monoclinic Rb2InTe2 (space group P2_1/c, monoclinic) by DD-RSH-CAM with spin-orbit coupling => computed Eg^dir − Eg (DD-RSH-CAM) 0.06 eV
rhombohedral LuAuO2 (space group R-3m, rhombohedral) by DD-RSH-CAM with spin-orbit coupling => computed Eg^dir − Eg (DD-RSH-CAM) 0.00 eV
monoclinic SrMg3SnN4 (space group Cm, monoclinic) by DD-RSH-CAM with spin-orbit coupling => computed Eg^dir − Eg (DD-RSH-CAM) 0.01 eV
tetragonal Zn2GeS4 (space group I-42m, tetragonal) by DD-RSH-CAM with spin-orbit coupling => computed Eg^dir − Eg (DD-RSH-CAM) 0.00 eV
β-Sr2SiO4 (space group P2_1/c, monoclinic) by DD-RSH-CAM with spin-orbit coupling => computed Eg^dir − Eg (DD-RSH-CAM) 0.03 eV
tetragonal MgGaAlTe4 (space group I-4, tetragonal) by DD-RSH-CAM with spin-orbit coupling => computed Eg^dir − Eg (DD-RSH-CAM) 0.29 eV
triclinic NbSb3O7 (space group P-1, triclinic) by DD-RSH-CAM with spin-orbit coupling => computed Eg^dir − Eg (DD-RSH-CAM) 0.05 eV
monoclinic Y2MoO6 by DD-RSH-CAM with spin-orbit coupling => computed Eg^dir − Eg (DD-RSH-CAM) 0.02 eV
Ca6N3IBr2 (space group P-3m1) by DD-RSH-CAM with spin-orbit coupling => computed Eg^dir − Eg (DD-RSH-CAM) 0.00 eV
AlTaO4 (space group C2/m) by DD-RSH-CAM with spin-orbit coupling => computed Eg^dir − Eg (DD-RSH-CAM) 0.33 eV
cubic Sr4Al6WO16 (space group I-43m, cubic) by DD-RSH-CAM with spin-orbit coupling => computed Eg^dir − Eg (DD-RSH-CAM) 0.00 eV
orthorhombic KLaSi(CN2)4 (space group P2_12_12, orthorhombic) by DD-RSH-CAM with spin-orbit coupling => computed Eg^dir − Eg (DD-RSH-CAM) 0.00 eV
monoclinic Zn2(BO3)(OH) (space group P2_1, monoclinic) by DD-RSH-CAM with spin-orbit coupling => computed Eg^dir − Eg (DD-RSH-CAM) 0.19 eV
scheelite-type YVO4 by DD-RSH-CAM with spin-orbit coupling => computed Eg^dir − Eg (DD-RSH-CAM) 0.00 eV
monoclinic ScGaO3 (space group C2/m, monoclinic) by DD-RSH-CAM with spin-orbit coupling => computed Eg^dir − Eg (DD-RSH-CAM) 0.00 eV
CaSc2S4 (space group Pnma) by DD-RSH-CAM => computed Eg^dir − Eg (DD-RSH-CAM) 0.00 eV
trigonal LaGeSbO6 (space group P312, trigonal) by DD-RSH-CAM with spin-orbit coupling => computed Eg^dir − Eg (DD-RSH-CAM) 0.14 eV
alpha-Bi2Ti4O11 by DD-RSH-CAM with spin-orbit coupling => computed Eg^dir − Eg (DD-RSH-CAM) 0.36 eV
rhombohedral Sr6YGa(BO3)6 (space group R-3, rhombohedral) by DD-RSH-CAM with spin-orbit coupling => computed Eg^dir − Eg (DD-RSH-CAM) 0.06 eV
wurtzite ZnO (space group P63mc) by DD-RSH-CAM with spin-orbit coupling => computed Eg^dir − Eg (DD-RSH-CAM) 0.00 eV
Y2HgO4 (space group C2/m) by DD-RSH-CAM with spin-orbit coupling => computed Eg^dir − Eg (DD-RSH-CAM) 0.14 eV
Bi2S3 (space group Pnma) by DD-RSH-CAM with spin-orbit coupling => computed Eg^dir − Eg (DD-RSH-CAM) 0.04 eV
PbGa2O4 (space group Ama2) by DD-RSH-CAM with spin-orbit coupling => computed Eg^dir − Eg (DD-RSH-CAM) 0.06 eV
Bi4O7 (space group P-1) by DD-RSH-CAM with spin-orbit coupling => computed Eg^dir − Eg (DD-RSH-CAM) 0.08 eV